Computed values

formula, symmetry, theory, result
Hf2V3P2, "C2/m, No. 12", r²SCAN, N(E_F) with SOC 0.43 per eV per atom; cohesive energy E_c including the spin-orbit interaction 5.59 eV/atom
CoPdIn2, P4/mmm, r²SCAN, Co 3d partial density of states at the Fermi level per eV per Co atom 0.72; Pd 4d partial density of states at the Fermi level per eV per Pd atom 0.16; In 5s partial density of states at the Fermi level per eV per In atom 0.039; In 5p partial density of states at the Fermi level per eV per In atom 0.19
Ag5Br2F5, "P-1, No. 2", r²SCAN, energy above the convex hull 29 meV atom⁻¹; atomization energy per atom 2.77 eV/atom; ρ 6.23 g/cm³
La6As2PS3, "C2/m, No. 12", r2SCAN+rVV10, average net Bader charge per La atom 1.64 e; average net Bader charge per As atom -1.76 e; average net Bader charge per P atom -1.84 e; average net Bader charge per S atom -1.50 e
YFeGe2O7, "C2/m, No. 12", r2SCAN+U, bulk elastic modulus 117 GPa
BaIr2P2, "C2/c, No. 15", r²SCAN, ε_2^inter(0.5 eV) 26; ε_2^inter(0.75 eV) 23; ε_2^inter(1 eV) 16; ε_2^inter(1.25 eV) 17; ε_2^inter(1.5 eV) 21; ε_2^inter(2 eV) 15
Ag5Ge, "Cmmm, No. 65", r²SCAN, intensity reflection coefficient at 450 nm 67 %; intensity reflection coefficient at 550 nm 71 %; intensity reflection coefficient at 633 nm 73 %; intensity reflection coefficient at 650 nm 73 %
SrMgPdSi2, "I-4m2, No. 119", r²SCAN, electric field gradient V_zz at Sr 2.03 ×10²¹ V/m²; electric field gradient asymmetry η at the strontium nucleus 0.00; unsigned quadrupole coupling constant (QCC) of Sr 14.9 MHz; highest zero-field quadrupole resonance frequency of the Sr nuclei 2.49 MHz; electric field gradient V_zz at Mg -0.34 ×10²¹ V/m²; electric field gradient asymmetry η at the magnesium nucleus 0.00
BaBi3, "Pm-3m, No. 221", r2SCAN+rVV10, mean Bader basin volume V_Bader of Ba 26.3 Å3; mean Bader basin volume V_Bader of Bi 35.7 Å3
KAlP2S7, "C2, No. 5", r2SCAN shifted to the HSE06 gap, direct absorption edge (α = 1 μm⁻¹) 3.78 eV; calculated absorption threshold measured from the band-gap energy 0.10 eV; direct absorption edge (α = 10 μm⁻¹) 4.01 eV; α at 589 nm (direct transitions only) 0.00 per μm; ideal solar cell efficiency for a 0.5 μm thick absorber with direct absorption only 0.4 %
MoNiRu, "P21/m, No. 11", r²SCAN, intensity reflection coefficient at 450 nm 66 %; intensity reflection coefficient at 550 nm 64 %; intensity reflection coefficient at 633 nm 64 %; intensity reflection coefficient at 650 nm 64 %
plutonium beryllide, "Fm-3c, No. 226", r²SCAN, "unsigned on-site spin magnetic moment (Pu, w/ SOC) 4.50 μ_B"
Sc4VRu5, "P4/mmm, No. 123", r²SCAN, C11 320 GPa; C12 100 GPa; C13 103 GPa; C33 288 GPa; C44 58.7 GPa; C66 56.8 GPa
Mg3Al14O24, "Cm, No. 8", HSE, "calculated smallest direct band-gap energy E_g,dir 6.59 eV; calculated E_g^SOC 6.44 eV"
Sr2CaAg3Bi4, "P-4m2, No. 115", r2SCAN+rVV10, first-neighbor distance r(Ag–Bi) 2.76 Å; first-neighbor distance r(Ca–Bi) 3.06 Å; first-neighbor distance r(Sr–Ag) 3.65 Å
CoIr2, "Pnma, No. 62", r²SCAN, maximum ρλ over the transport axes 17.0 ×10⁻¹⁶ Ω m²
LiAcNH, "P4/nmm, No. 129", r²SCAN, electric field gradient V_zz at Li -0.23 ×10²¹ V/m²; electric field gradient asymmetry η at the lithium nucleus 0.00; unsigned quadrupole coupling constant (QCC) of Li 0.218 MHz; highest zero-field quadrupole resonance frequency of the Li nuclei 0.109 MHz; electric field gradient V_zz at Ac 39.3 ×10²¹ V/m²; electric field gradient asymmetry η at the actinium nucleus 0.00
(NH4)2ReI6, "P4/mnc, No. 128", r2SCAN+rVV10, mean Bader basin volume V_Bader of N 16.3 Å3; mean Bader basin volume V_Bader of H 3.4 Å3; mean Bader basin volume V_Bader of Re 17.3 Å3; mean Bader basin volume V_Bader of I 46.1 Å3
BaAu2Zn3, "C2/m, No. 12", r²SCAN, mean Bader basin volume V_Bader of Ba 28.2 Å3; mean Bader basin volume V_Bader of Au 27.9 Å3; mean Bader basin volume V_Bader of Zn 15.5 Å3
La6IrPt2Br3, C2/m, r2SCAN+rVV10, N(E_F) 0.71 per eV per atom
BiUTe, P4/nmm, r2SCAN+rVV10, centroid of the occupied U 5f PDOS (E_F = 0) -0.38 eV; number of 5s electrons per tellurium atom in filled states 1.6; centroid of the occupied Te 5s PDOS (E_F = 0) -11.29 eV; number of 5p electrons per tellurium atom in filled states 4.3; centroid of the occupied Te 5p PDOS (E_F = 0) -2.98 eV
CaPt3O4, "Pm-3n, No. 223", r²SCAN, real permittivity ε′ at 633 nm 3.6; imaginary relative permittivity (2nk) at 633 nm 11
C10H11N3O3, Cc, r2SCAN+rVV10, C44 8.2 GPa; C55 3.0 GPa; C66 10.8 GPa; C15 -0.8 GPa; C25 -0.3 GPa; C35 0.9 GPa
CeTm4N5, "I4/m, No. 87", r²SCAN, net magnetisation (Tm-4f moments not included) 0.40 μB per formula unit; μ_0M excluding Tm 4f moments 0.033 T; percentage spin polarisation at E_F without the 4f moments of Tm 72